| Compound | Space group | System | Functional | Remark | Result |
|---|---|---|---|---|---|
| thermal Mo ALD on Mo(110) with Mo((CH3)3CN)2(N(CH3)2)2 as the precursor and then HCOOH as the co-reactant | - | doses: 10 Pa for 2 s then 100 Pa for 10 s, with 5 s purges | a mean-field microkinetic model on rev-vdW-DF2 (worse than guessing on published processes) | this model missed its lab check; the model has no sink for the precursor's carbon, so any that stays limits growth; saturation is unsure, as dense layers rebuild the surface; no growth of Mo, with solid MoO2 favoured; that may be false, as this functional puts deposition too far uphill | net Mo growth per cycle at 100 °C 0.00 atoms/nm²; net Mo growth per cycle at 200 °C 0.00 atoms/nm²; net Mo growth per cycle at 300 °C 0.00 atoms/nm²; net Mo growth per cycle at 400 °C 0.00 atoms/nm² |
| amorphous SiO2 with 4.1 OH per nm² | - | reaction [C6H4N3]* + HfCp(NMe2)3 → NMe2* + [C6H4N3]Hf(C5H5)(NMe2)2 (HfCp(NMe2)3 = (cyclopentadienyl)tris(dimethylamido)hafnium) at a full inhibitor layer of benzotriazole (bound by benzotriazole + OH* → C6H4N3* + H2O; 2.1 per nm²), less one molecule per cell,, 1.45 nm² cell | HSE06-D3(BJ)//r²SCAN+rVV10 | not checked against measurements; an unconfirmed saddle; one patch of a glass that a learned potential made; the reference layer relaxed to a lower form; the slab has a lower form | transition-state energy relative to the separated reactants -0.18 eV; activation barrier from the adsorbed state 0.83 eV |
| SiO2 film on a relaxed Si0.75Ge0.25(001) substrate | - | O atom (bonded to 2 Si at 1.60 Å with an angle of 144°; 6.0 Å into the amorphous SiO2 from the interface) in a stack | PBEsol ΔSCF on HSE06 geometries | atoms' shifts narrowly missed their lab check; one small model of the interface; the alloy is an ordered stand-in | oxygen 1s binding energy minus its average over the interior of the amorphous SiO2 layer -0.05 eV; initial-state O 1s CLS (vs. a-SiO2 interior average) -0.17 eV; final-state part of the O 1s CLS (vs. a-SiO2 interior mean) 0.12 eV |
| gas-phase ion-pair formation e⁻ + BCl2(OMe) → BCl(OMe)⁺ + Cl⁻ + e⁻ | - | - | PBE0-D3(BJ)//ωB97X-D3(BJ) | not checked against measurements | thermodynamic threshold energy at 0 K 8.23 eV |
| β1-AlCu3 | Fm-3m | (001) surface orientation, in-plane transport direction orthogonal to [110], no grain boundaries, purely diffuse surface scattering | r²SCAN + a Boltzmann size-effect model | not checked against measurements; its bulk resistivity comes from a calculation that missed its lab check; the phonons aren't converged; the lattice has imaginary phonons at 295 K in one or more functionals | 295 K resistivity of a 5 nm-thick film 10.8 uOhm cm; 295 K resistivity of a 10 nm-thick film 7.73 uOhm cm; 295 K resistivity of a 20 nm-thick film 6.02 uOhm cm |
| amorphous Si3N4 film surface with NH2 and NH site densities of 4.3 and 4.3 nm⁻², respectively | - | Mo(CO)6 adsorbed on a full inhibitor layer of acetic acid (bound by AcOH + NH2* → C2H3O2* + NH3; 4.3 per nm²), lateral cell area 1.16 nm², under 10 Pa of gas | transition-state theory on optB88-vdW//r²SCAN+rVV10 | not checked against measurements; one patch of a glass that a learned potential made; the slab has a lower form; with estimated vibrations | log₁₀ of the equilibrium fractional surface coverage of the undissociated molecule at 250 °C, reactions excluded -5.9 |
| Ru(0001)-p(2×2)-O (θ = 1/4, hcp sites) | - | C atom (bonded to 3 H and C; one of 2 alike) of intact adsorbed Ru(EtCp)2, 0.99 nm⁻² coverage | PBEsol ΔSCF on r²SCAN+rVV10 geometries | its lab check passed, but had no case like this; the hole is probably overscreened in this small cell | C 1s binding energy (referenced to the Fermi level, calibrated to one measured line) 284.79 eV |
| cubic titanium(III) nitride | Fm-3m | glide on (110) with slip vector 1/2[1-10], normal strain of +3% across the plane (positive = tensile), σ_⊥ held at the resulting value and its work included | RPBE on r²SCAN geometries | not checked against measurements | γ_us (normal relaxation only) 685 mJ/m² |
| adlayer of tmeda on Si-terminated CoSi2(111) | - | 1.12 nm² cell, tmeda: tetramethylethylenediamine | r²SCAN+rVV10//rev-vdW-DF2 | not checked against measurements | coverage-averaged adsorption energy at 0.9/nm², per adsorbate, negative when stable -1.88 eV; coverage-averaged adsorption energy at 1.8/nm², per adsorbate, negative when stable -1.44 eV; coverage-averaged adsorption energy at 2.7/nm², per adsorbate, negative when stable -1.37 eV |
| gaseous NbOBr2⁻ | - | triplet, anion of: dibromooxoniobium | ωB97M-V//ωB97X-D3(BJ) | the singlet is spin-contaminated, so the true gap may differ much | ΔE_elec(singlet − triplet) 0.17 eV |
| Ti-substituted ZnO (P63mc, Zn-site dopant fraction 6.25%, dopant concentration 2.6×10²¹ cm⁻³) | - | periodic charge-neutral doping, pristine r2SCAN lattice constants, SOC not included | HSE06 on r²SCAN geometries | not checked against measurements | CBM weight on Ti 1.7 %; minority-minus-majority spin splitting of the conduction band minimum (CBM) 0.105 eV |
| the reaction CH3CCH* → CH3CC* + H* on Al-terminated γ-TiAl(110) | - | - | harmonic transition-state theory on r²SCAN+rVV10//rev-vdW-DF2 | the same calculation in rev-vdW-DF2 missed its lab check on barriers; the slab's lower magnetic state isn't used | log10 of the rate constant of the forward reaction in s⁻¹ at 200 °C 8.5; log10 of the rate constant of the forward reaction in s⁻¹ at 300 °C 9.4; log10 of the rate constant of the forward reaction in s⁻¹ at 400 °C 10.0; log10 of the reverse reaction rate per site in s⁻¹ at unit coverages and 300 °C 5.4; log10 of the probability of reaction per surface impingement from the gas at 300 °C 0.0 |